Computed values

barium strontium zirconium oxide (BaSrZr2O6) in Pmm2, uniaxially strained by -3% along [100] | DFT (PBEsol) | average volume per atom: 14.2 Å3/atom
Bi2ScSbSe2Te4, sheet, +3% biaxial strain in its plane | GLLB-SC | calculated VBM–CBM gap: 1.50 eV
HgInGaTe4 in I-4, +2.25% biaxial strain in the (001) plane | DFT-LDA | conduction-band effective mass: 0.06 m_e
Mn-Au-Zn compound Mn2AuZn in P4/mmm, uniaxially strained by +1.5% along [110] | DFT (PBE) (remark: not the ground state) | density of states N(E) averaged over approximately EF ± 0.2 eV: 0.632 states/eV per atom | mean magnitude of the group velocity on the Fermi surface: 4.338 10⁵ m/s | spin polarization near EF: -45.21 % | largest local magnetic moment (spin contribution): 3.672 Bohr magnetons | strain energy per atom: 1.171 meV per atom | uniaxial normal stress (compression negative): 1.335 GPa
WNbCrN3 in R32 | HSE03 | magnetic moment: 0.34 μ_B/atom
NbVO5 in Cm, at 16 GPa | DFT (PBEsol) | largest O–ligand distance in the first coordination shell: 2.142 Å | relative volume variation: -8.683 %
Mo-Mn compound MoMn in P4/mmm | DFT (PBEsol) | mass density: 9.617 g/cm3 | mean distance to the closest neighbouring atom: 2.567 Å | lattice parameter a: 2.972 Å | c lattice constant: 2.950 Å | mean bond length between the Mo site and its 8 nearest neighbours: 2.567 Å
HfTiS6, sheet | HSE06 hybrid DFT | calculated direct band gap: 1.497 eV